Simulation summary

Q: What does LC-ωPBE-D3(BJ)/SMD//B3LYP-D4 give for H3O⁺-mediated Si–N hydrolysis in the SiN_x cluster model Si(NH2)3-NH2 in aqueous acid (plus 3 explicit H2O, etchant conc. 1 M, proceeding associatively on a path other than the lowest found) (remark: this method missed its lab check; ωB97M-V's Si-N barriers are far below those from measured etch rates)?
A: The Gibbs energy barrier at 25 °C (largest rise from the reactants or any minimum reached first) is 44.8 kJ/mol.

Q: What does r2SCAN+rVV10//rev-vdW-DF2 give for MoO2Cl2 on H-precovered Mo(321) (10.8 H/nm²) (1.11 nm² of surface per periodic cell) (remark: the same calculation in rev-vdW-DF2 missed its lab check on clean surfaces; a pose with a barely broken bond is lower; an adsorbed state may be short-lived; it may split as it lands)?
A: The adsorption energy (negative if bound) is -5.00 eV and the change in adsorption energy from the clean surface (positive if weaker) is 1.81 eV.